Computed values

Calculations on the (001) surface of AgMg2InSe4 in Cm, monoclinic (top layer Mg, then Se, from the bulk band edges) with r2SCAN+rVV10 yield an EA of 4.34 eV. With r2SCAN, we obtain for Zr4N3 in C2/m an atomic volume of 13.9 Å³/atom. Calculations on RbTl2MoBr8 in P2/m, monoclinic with r2SCAN+U+rVV10 yield an energy above the convex hull of 72 meV/atom, a D_calc of 5.19 g/cm3 and a SOC-corrected formation energy of -0.911 eV per atom. With HSE06, we obtain for the (10-10) surface of Mg3ReH7 in P63/mmc, hexagonal (top layer Mg2H3, then 4 H, from the bulk band edges) an EA of 1.08 eV. With HSE06, we obtain for the Si-Si pair (SiGa–SiGa) in IGZO in P2/m, monoclinic (ordered alloy structure) (remark: shallow levels aren't counted) a q (only stable state) of 2 e. With HSE06, we obtain for Al on Mg's site in Mg2CdZnO4 in I-42m (remark: further charges may be stable) a donor level (1+/0) above E_v of 2.92 eV and a donor level (1+/0) below E_c of 0.07 eV. With r2SCAN, we obtain for the (001) surface of Pt5ZnAs in P4/mmm, tetragonal (top layer a half layer of As, then 2 Pt) a specific surface energy of 1.16 J/m^2. With r2SCAN with HSE06 band edges, we obtain for a vacancy on the O sublattice (VO) in rhombohedral lanthanum gallate (at the chemical potential limit most favorable to the defect) an E_form at the VBM (q = +2) of -4.83 eV, an E_form at the VBM (q = +1) of -1.45 eV, an E_form at the VBM (q = 0) of 2.00 eV, an E_form at the VBM (q = -1) of 7.11 eV and an E_form at the VBM (q = -2) of 12.02 eV. With HSE06, we obtain for the vacancy-O pair (VAs–OAs) in cubic gallium(III) arsenide (remark: O_As–v_As(-2) can rearrange into a lower defect; the host may rearrange around O_As–v_As(-2); O_As–v_As can rearrange into a lower defect; shallow levels aren't counted) a minimum stable charge of -2 e. Calculations on the (001) surface of Pt5SnP in P4/mmm, tetragonal (top layer a half layer of P, then 2 Pt) with r2SCAN yield a specific surface energy of 0.97 J/m^2. With r2SCAN, we obtain for the (001) surface of BaBiBS4 in C2/m (ending in 2 S over B) a directionally averaged tensile surface stress of 0.0 N/m. With r2SCAN+U, we obtain for the (100) surface of calcium manganese pyrophosphate in P-1, triclinic (top layer O, then O) an energy of occupied surface states above the valence band maximum of 0.56 eV and a directionally averaged tensile surface stress of 0.6 N/m.